According to HSE06, a neutral iodine monovacancy (site 1 of 3) in La6Ge3I5 [P-1] (28-atom host supercell, chemical potentials taken from the elemental phases) (remark: doubtful: it includes the strain energy of another functional's geometry) has a defect formation energy of 3.62 eV.

According to MACE-MPA-0 (machine-learned potential), a neutral calcium monovacancy in Ca2Mg5As3N2 [I4/mmm] (24-atom host supercell, chemical potentials taken from the elemental phases) has a defect formation energy of 4.33 eV.

According to r2SCAN, a neutral gallium antisite on the antimony site (site 4 of 7) in In3Ga2Al2Sb7 [Cm] (42-atom host supercell, chemical potentials taken from the elemental phases) (remark: doubtful) has a defect formation energy of 1.89 eV.

At the r2SCAN level, a neutral phosphorus antisite on the gallium site in GaAlB2P4 [Cm] (32-atom host supercell, chemical potentials taken from the elemental phases) shows a defect formation energy of 2.22 eV.

According to PET-OMat-S (machine-learned potential), a neutral Mg vacancy (next to 10 Mg and 2 Si) in Mg14ZnSi [P-6m2] (32-atom cell, from the pure elements) has a defect formation energy of 0.63 eV.

According to rev-vdW-DF2, a neutral titanium monovacancy in Ti6Ru7Al16 [Fm-3m] (29-atom host supercell, chemical potentials taken from the elemental phases) (remark: doubtful: it includes the strain energy of another functional's geometry) has a defect formation energy of 1.45 eV.

According to r²SCAN+D3(BJ), a neutral interstitial carbon atom in HfIn2 [P4/mmm] (Hf-rich environment, 24 atoms per supercell) has a defect formation energy of -0.33 eV.

At the PBEsol level, a neutral interstitial hydrogen atom in Zr5S2 [P-1] (S-rich environment, 28 atoms per supercell) shows a defect formation energy of -0.71 eV.

According to PBEsol, a neutral yttrium monovacancy (11-fold site) in Y6AlSb2 [P-62m] (27-atom host supercell, chemical potentials taken from the elemental phases) has a defect formation energy of 1.81 eV.

According to SevenNet-l3i5 (machine-learned potential), a neutral W-on-Hf antisite in HfWN [P3m1] (27-atom cell, from the pure elements) has a defect formation energy of 1.05 eV.

At the r2SCAN level, a neutral Ta-on-Mo antisite in TiTaMo2Co12 [P-6m2] (48-atom cell, from the pure elements) shows a defect formation energy of -0.79 eV.

According to r2SCAN, a neutral antimony antisite on the scandium site in K2ScSbTe4 [P2/m] (32-atom host supercell, chemical potentials taken from the elemental phases) has a defect formation energy of 3.52 eV.

According to PBEsol, a neutral Si vacancy in LaAu6Si2 [P4/mmm] (36-atom cell, from the pure elements) (remark: doubtful) has a defect formation energy of 1.49 eV.

At the HSE06 level, a neutral zinc monovacancy (site 2 of 3) in MgAu6Zn5 [C2/m] (24-atom host supercell, chemical potentials taken from the elemental phases) (remark: doubtful: it includes the strain energy of another functional's geometry) shows a defect formation energy of 0.67 eV.

According to r²SCAN+SOC, a neutral magnesium monovacancy in L12 MgPt3 (Pt-rich environment, 32 atoms per supercell) has a defect formation energy of 0.77 eV.

At the HSE06 level, a neutral As-on-Ga antisite (site 6 of 6) in InGa6As6Sb [Cm] (42-atom cell, from the pure elements) (remark: doubtful: it includes the strain energy of another functional's geometry) shows a defect formation energy of 2.22 eV.

According to r2SCAN, a neutral Co vacancy (next to 7 Co and 5 Cu) in Co5Cu3 [Fmm2] (32-atom cell, Co-rich) has a defect formation energy of 1.46 eV.

According to TM, a neutral Ni vacancy (next to 2 Ir, 2 Ni and 6 Si) in Ir3Ni5Si8 [Cm] (32-atom cell, from the pure elements) (remark: doubtful: it includes the strain energy of another functional's geometry) has a defect formation energy of 2.53 eV.

According to r²SCAN+SOC, a neutral magnesium monovacancy (next to 3 Se and 1 Te) in Mg2Cd4Se3Te3 [Cm] (36-atom host supercell, chemical potentials taken from the elemental phases) (remark: doubtful: it includes the strain energy of another functional's geometry) has a defect formation energy of 4.43 eV.

At the WC level, a neutral iodine monovacancy (site 3 of 3) in TlIn4I5 [R-3m] (30-atom host supercell, chemical potentials taken from the elemental phases) (remark: doubtful: it includes the strain energy of another functional's geometry) shows a defect formation energy of 2.96 eV.

According to optB88-vdW, a neutral tantalum monovacancy in TiTaGe [P31m] (27-atom host supercell, chemical potentials taken from the elemental phases) (remark: doubtful: it includes the strain energy of another functional's geometry) has a defect formation energy of 1.65 eV.

At the PET-OMat-S (machine-learned potential) level, a neutral Pd vacancy in SrCa8Pd6 [R-3] (30-atom cell, from the pure elements) shows a defect formation energy of 1.55 eV.

At the LDA level, a neutral native cesium interstitial in CsTiTe2 [C2/c] (32-atom host supercell, chemical potentials taken from the elemental phases) (remark: doubtful: it includes the strain energy of another functional's geometry) shows a defect formation energy of -0.54 eV.

At the r2SCAN level, a neutral Zr vacancy (13-fold site) in Zr6AuSn2 [P31m] (27-atom cell, from the pure elements) shows a defect formation energy of 3.14 eV.

At the r²SCAN+SOC level, a neutral zinc antisite on the calcium site in SrCaZn2As3 [P-1] (28-atom host supercell, chemical potentials taken from the elemental phases) (remark: doubtful: it includes the strain energy of another functional's geometry) shows a defect formation energy of 3.38 eV.

According to r2SCAN, a neutral Se vacancy (site 2 of 6) in MgCd2Zn3Se6 [P3m1] (36-atom cell, from the pure elements) has a defect formation energy of 2.56 eV.

According to PET-OMat-S (machine-learned potential), a neutral hydrogen monovacancy (site 4 of 4) in α′-aluminum trihydride (Al-rich environment, 72 atoms per supercell) has a defect formation energy of 0.87 eV.

According to GAM, a neutral Cu interstitial in Ga5AlAs2Sb4 [Pmm2] (24-atom cell, from the pure elements) (remark: doubtful) has a defect formation energy of 1.20 eV.

At the r²SCAN+rVV10 level, a neutral antimony antisite on the tellurium site (site 1 of 3) in a sheet of ordered Sb2Se0.5Te2.5 (20-atom host supercell, chemical potentials taken from the elemental phases) (remark: doubtful: it includes the strain energy of another functional's geometry) shows a defect formation energy of 0.90 eV.

According to PBEsol, a neutral Co-on-Al antisite in FeCoNiAl [F-43m] (32-atom cell, from the pure elements) has a defect formation energy of 1.51 eV.

At the HSE06 level, a neutral copper monovacancy in LaCu4Al8 [Immm] (26-atom host supercell, chemical potentials taken from the elemental phases) (remark: doubtful: it includes the strain energy of another functional's geometry) shows a defect formation energy of 0.99 eV.

According to rev-vdW-DF2, a neutral tantalum monovacancy (site 2 of 3) in ZrTa3Nb4 [P4/mmm] (32-atom host supercell, chemical potentials taken from the elemental phases) (remark: doubtful: it includes the strain energy of another functional's geometry) has a defect formation energy of 2.67 eV.